First-principles data

crystal	case	method	result
gas-phase silylation Rh(CH2CHCHCH2)Cp + SiH4 → Rh(CH2CHCHCH2)(SiH3) + CpH	-	ωB97X-D3(BJ)	distance between the newly bonded Rh and Si atoms in the first product 2.18 angstrom; Mayer bond order of the first product's new rhodium–silicon bond 1.07; charge on Rh in the first product from Hirshfeld population analysis 0.07 e; H-C bond length in the second product (bond formed by the reaction) 1.11 angstrom; BO_Mayer(H–C) of the new bond in product 2 0.92
gaseous Rh(SiH3)(CO)4⁻	doublet, anion of: tetracarbonyl(silyl)rhodium	ωB97X-D3(BJ)	rhodium–silicon distance 2.371 angstrom; center-to-ligand d_min(Rh–C) 1.915 angstrom; maximum centre-to-ligand Rh–C distance 2.229 angstrom; θ_min(C–Rh–C) 90 deg; maximum C–Rh–C valence angle 120 deg; minimum C-Rh-Si angle 87 deg
reaction of RhCl(PF3)2 with SiH4 to form Rh(SiH3)(PF3)2 and HCl in the gas phase	-	ωB97X-D3(BJ)	distance between the newly bonded Rh and Si atoms in the first product 2.27 angstrom; Mayer bond order of the first product's new rhodium–silicon bond 1.05; charge on Rh in the first product from Hirshfeld population analysis 0.04 e; H-Cl bond length in the second product (bond formed by the reaction) 1.28 angstrom; BO_Mayer(H–Cl) of the new bond in product 2 0.99
reaction of Rh(CH2CHCH2)(CO)2 with Si2H6 to form Rh(SiH3)(CO)2 and SiH3CH2CHCH2 in the gas phase	-	ωB97X-D3(BJ)	distance between the newly bonded Rh and Si atoms in the first product 2.29 angstrom; Mayer bond order of the first product's new rhodium–silicon bond 1.06; charge on Rh in the first product from Hirshfeld population analysis 0.07 e; Si-C bond length in the second product (bond formed by the reaction) 1.88 angstrom; BO_Mayer(Si–C) of the new bond in product 2 1.03; charge on the silicon centre in the second product by Hirshfeld partitioning 0.31 e
gas-phase silylation Rh(acac)(cod) + Si2H6 → Rh(SiH3)(cod) + SiH3OC(CH3)(CHC(CH3)(O))	acac: acetylacetonate, cod: 1,5-cyclooctadiene	ωB97X-D3(BJ)	distance between the newly bonded Rh and Si atoms in the first product 2.33 angstrom; Mayer bond order of the first product's new rhodium–silicon bond 0.93; charge on Rh in the first product from Hirshfeld population analysis 0.24 e